First-principles data

compound & case & functional & remark & surface deformation energy [eV] & adsorbate contribution to the deformation energy [eV] & interaction energy of the deformed adsorbate and surface [eV] & nonlocal correlation contribution to the adsorption energy (dispersion) [eV] \\
\hline
BuOH adsorbed on amorphous SiO2 with 4.1 F per nm² & coverage 0.69 per nm², intact & r²SCAN+rVV10 & one small patch, and a learned potential made the glass; the surface is metastable, as it has a lower form & 0.03 & 0.05 & -0.74 & -0.44 \\